1. gaseous BiF5, name: bismuth pentafluoride: binary-encounter-Bethe (BEB) theory on G0W0 levels//ωB97X-D3(BJ) (remark: this method missed its lab check) peak value of the total electron ionisation cross-section Q<sub>ion</sub> 9.17 Å²
2. gaseous SbF4, name: antimony tetrafluoride: binary-encounter-Bethe (BEB) theory on G0W0 levels//ωB97X-D3(BJ) (remark: this method missed its lab check) peak value of the total electron ionisation cross-section Q<sub>ion</sub> 8.05 Å²
3. gaseous Cu(OH)(iPr-amd), name: (N,N'-diisopropylacetamidinato)(hydroxo)copper: binary-encounter-Bethe (BEB) theory on G0W0 levels//ωB97X-D3(BJ) (remark: not checked against measurements) peak value of the total electron ionisation cross-section Q<sub>ion</sub> 30.8 Å², electron kinetic energy at the ionisation cross-section peak (E<sub>peak</sub>) 86 eV
4. gaseous GaCl(OiPr), name: chloro(isopropoxo)gallium: binary-encounter-Bethe (BEB) theory on G0W0 levels//ωB97X-D3(BJ) (remark: this method missed its lab check) peak value of the total electron ionisation cross-section Q<sub>ion</sub> 16.7 Å²